Computed values

crystal & symmetry & case & theory & result & observed \\
\hline
Ni$_4$In$_3$Sn$_3$Sb$_2$ & No. 160 & - & r2SCAN & density 8.172 g/cm3; average nearest-neighbor distance 2.656 Å; unit cell dimension a 4.382 Å; c-axis length 43.21 Å; Ni-site bond length averaged over the 8 nearest neighbours 2.691 Å & - \\
MgSnB$_4$ & No. 191 & - & r2SCAN & density 4.596 g/cm3; average nearest-neighbor distance 2.094 Å; unit cell dimension a 3.093 Å; c-axis length 8.123 Å; Sn-site bond length averaged over the 12 nearest neighbours 2.943 Å & - \\
BaSrNiVO$_6$ & No. 216 & - & PBEsol & density 6.263 g/cm3; average nearest-neighbor distance 2.062 Å; unit cell dimension a 7.701 Å; Ni-site bond length averaged over the 6 nearest neighbours 1.963 Å & - \\
MoTaS$_4$ & No. 59 & - & r²SCAN+D3(BJ) & density 6.003 g/cm3; average nearest-neighbor distance 2.421 Å; unit cell dimension a 3.256 Å; b 12.20 Å; c-axis length 5.644 Å; Ta-site bond length averaged over the 6 nearest neighbours 2.444 Å & - \\
tetragonal AgGaS$_2$ & - & - & r2SCAN & density 4.670 g/cm3; average nearest-neighbor distance 2.353 Å; unit cell dimension a 5.749 Å; c-axis length 10.40 Å; S-site bond length averaged over the 4 nearest neighbours 2.420 Å & density 4.72 g/cm³ (chalcopyrite, X-ray), a = 5.755 Å \\
Mg$_5$HgSe$_3$Te$_3$ & No. 156 & - & PBEsol & density 4.340 g/cm3; average nearest-neighbor distance 2.644 Å; unit cell dimension a 4.406 Å; c-axis length 21.43 Å; Mg-site bond length averaged over the 4 nearest neighbours 2.691 Å & - \\
BaAu$_2$ & No. 65 & - & r2SCAN & density 10.36 g/cm3; average nearest-neighbor distance 3.026 Å; unit cell dimension a 4.842 Å; b 8.375 Å; c-axis length 4.201 Å; Au-site bond length averaged over the 10 nearest neighbours 3.355 Å & - \\
ZrNbZn6 & Cmmm & Cmmm order & r2SCAN & density 7.673 g/cm3; average nearest-neighbor distance 2.750 Å; unit cell dimension a 5.611 Å; b 16.84 Å; c-axis length 7.919 Å & - \\
LiAlO$_2$ & No. 160 & - & PBEsol & density 2.711 g/cm3; average nearest-neighbor distance 1.772 Å; unit cell dimension a 3.020 Å; c-axis length 15.33 Å; Li-site bond length averaged over the 4 nearest neighbours 1.927 Å & LiAlO2 (γ, P41212): density 2.55 g/cm³ \\
Au$_4$In & No. 74 & - & r2SCAN & density 16.14 g/cm3; average nearest-neighbor distance 2.833 Å; average distance from the Au site to the atoms in its nearest-neighbour shell 2.992 Å & - \\
W$_2$ZrPd$_4$Ge$_2$Si$_2$ & No. 71 & - & PBEsol & density 10.77 g/cm3; average nearest-neighbor distance 2.481 Å; unit cell dimension a 3.459 Å; b 7.447 Å; c-axis length 13.00 Å; W-site bond length averaged over the 13 nearest neighbours 2.850 Å & - \\
Ti$_4$ReCo & No. 65 & - & r2SCAN & density 8.084 g/cm3; average nearest-neighbor distance 2.623 Å; unit cell dimension a 4.322 Å; b 9.596 Å; c-axis length 4.325 Å; Re-site bond length averaged over the 8 nearest neighbours 2.624 Å & - \\
ZrNbSnS$_6$ & No. 156 & - & r²SCAN+rVV10 & density 4.207 g/cm3; average nearest-neighbor distance 2.537 Å; unit cell dimension a 3.575 Å; c-axis length 17.66 Å; Nb-site bond length averaged over the 6 nearest neighbours 2.517 Å & - \\
CaLu2TiP4 & P2/m & - & r2SCAN & density 5.780 g/cm3; average nearest-neighbor distance 2.664 Å; unit cell dimension a 6.612 Å; b 3.840 Å; c-axis length 6.720 Å; conventional-cell β 108.9 ° & - \\
ReW$_3$Se$_7$Te & No. 156 & - & r²SCAN+D3(BJ) & density 9.386 g/cm3; average nearest-neighbor distance 2.540 Å; unit cell dimension a 3.305 Å; c-axis length 26.52 Å; Re-site bond length averaged over the 6 nearest neighbours 2.614 Å & - \\
MgGeS$_2$ & No. 123 & - & r2SCAN & density 3.596 g/cm3; average nearest-neighbor distance 2.648 Å; unit cell dimension a 3.748 Å; c-axis length 5.296 Å; S-site bond length averaged over the 6 nearest neighbours 2.649 Å & - \\
Ti4AlSiC2 & P-6m2 & - & r2SCAN & density 4.205 g/cm3; average nearest-neighbor distance 2.275 Å; unit cell dimension a 3.051 Å; c-axis length 13.25 Å; Al-site bond length averaged over the 12 nearest neighbours 2.964 Å & - \\
Co5PtNi2 & I4/mmm & - & PBEsol & density 11.37 g/cm3; average nearest-neighbor distance 2.469 Å; unit cell dimension a 3.534 Å; c-axis length 14.20 Å; Co-site bond length averaged over the 12 nearest neighbours 2.509 Å & - \\
Fe$_9$Al$_2$Zn & No. 164 & - & PBEsol & density 7.427 g/cm3; average nearest-neighbor distance 2.535 Å; unit cell dimension a 5.081 Å; c-axis length 6.220 Å; Zn-site bond length averaged over the 12 nearest neighbours 2.537 Å & - \\
Ba$_6$SiGeO$_2$ & No. 123 & - & PBEsol & density 5.347 g/cm3; average nearest-neighbor distance 2.866 Å; unit cell dimension a 5.296 Å; c-axis length 10.59 Å; Ba-site bond length averaged over the 2 nearest neighbours 2.648 Å & - \\
Pb$_7$SiC$_4$ & No. 156 & - & r2SCAN & density 8.609 g/cm3; average nearest-neighbor distance 2.195 Å; unit cell dimension a 3.641 Å; c-axis length 25.64 Å; average distance from the Pb site to the atoms in its nearest-neighbour shell 2.733 Å & - \\
KYO$_2$ & No. 166 & - & PBEsol & density 4.219 g/cm3; average nearest-neighbor distance 2.411 Å; unit cell dimension a 3.437 Å; c-axis length 18.46 Å; Y-site bond length averaged over the 6 nearest neighbours 2.292 Å & a = 3.47, c = 18.6 Å (α-NaFeO2 type) \\
TiVMn$_2$S$_8$ & No. 2 & P-1 order with 33% unlike pairs & r²SCAN+rVV10 & density 3.504 g/cm3; average nearest-neighbor distance 2.347 Å; unit cell dimension a 6.593 Å; b 6.637 Å; c-axis length 10.60 Å & - \\
Ca$_5$Ga$_2$P$_4$ & No. 64 & - & r2SCAN & density 2.570 g/cm3; average nearest-neighbor distance 2.605 Å; unit cell dimension a 5.623 Å; b 13.03 Å; c-axis length 16.36 Å; average distance from the P site to the atoms in its nearest-neighbour shell 2.458 Å & - \\